Calculated properties

ZrTiN₂ (P4/mmm) by GGA-PBEsol => mean atomic volume 10.7 Å^3/atom
SnSiC₂ (P6₃mc) by PET-OMat-S (machine-learned potential) => mean atomic volume 13.4 Å^3/atom
BaSrRu₂O₆ (Fm-3m) by SevenNet-0 (machine-learned potential) => mean atomic volume 13.0 Å^3/atom
Mg3Al (Pm-3m) by PET-OMat-S (machine-learned potential) => mean atomic volume 21.0 Å^3/atom